Calculated properties

hybrid DFT (HSE06) gives a neutral H interstitial in CuFe2S3 [Pnma] (24-atom cell) a spin polarization near the Fermi level of 48.40 %, a total spin magnetic moment of the cell of 9.061 μ_B and a highest spin magnetic moment among all atomic sites of 2.013 μ_B.

hybrid DFT (HSE06) predicts that V_Co⁰ (16-fold site) in Co5Hf [F-43m] (24-atom cell) (remark: doubtful: the run may have ended in a false, metastable or unconverged electronic or spin state) has a spin polarization near the Fermi level of -4.94 %, a total spin magnetic moment of the cell of 29.02 μ_B and a highest spin magnetic moment among all atomic sites of 1.908 μ_B.

DFT (PBEsol) predicts that the (10-10) surface of GdPdAl [P-62m] (6.2 Å film) has a spin polarization near the Fermi level of -36.33 % and a highest spin magnetic moment among all atomic sites of 6.969 μ_B.

DFT (r2SCAN) gives Fe_Ru (site 3 of 6) in Al5Cu2NiRu6 [P4mm] (8.33% Fe) a spin polarization near the Fermi level of -22.30 % and a highest spin magnetic moment among all atomic sites of 2.413 μ_B.

r2SCAN+rVV10 gives a vanadium-on-Pt substitution (site 2 of 2) in Pt2Hf2Se3Te5 [P1] (1 in 4) a spin polarization near the Fermi level of 32.98 %.

DFT (r2SCAN) gives the (100) surface of CsCuCoS2 [I-4m2] (7.7 Å film) (remark: doubtful) a spin polarization near the Fermi level of -28.82 %.

DFT (r2SCAN) gives a film with its surfaces parallel to the (110) planes of CuPd2Mg (about 11 Å thick, with Mn for the outermost Cu) (remark: doubtful) a spin polarization near the Fermi level of -9.61 %.

DFT (PBEsol) predicts that Mn_Cu in cupric oxide [P4_2/mmc] (1 in 16) has a spin polarization near the Fermi level of -1.09 %, a total spin magnetic moment of the cell of 3.123 μ_B and a highest spin magnetic moment among all atomic sites of 3.005 μ_B.

DFT (r2SCAN) gives Sc_i⁰ in Mn2Sc2CSi2 [I4/mmm] (35-atom cell) a spin polarization near the Fermi level of 3.90 %.

hybrid DFT (HSE06) predicts that a film with its surfaces parallel to the (101) planes of Al5Cu2 (about 8 Å thick, with Co for the outermost Cu) has a spin polarization near the Fermi level of 4.11 %.

DFT (r2SCAN) predicts that Pt4NiAu [P4/mmm] (remark: doubtful) has a spin polarization near the Fermi level of -24.79 %.

hybrid DFT (HSE06) gives the (1 0 0) facet of IrFe3 [Pmmn] (6.0 Å film) a spin polarization near the Fermi level of -32.44 % and a highest spin magnetic moment among all atomic sites of 3.300 μ_B.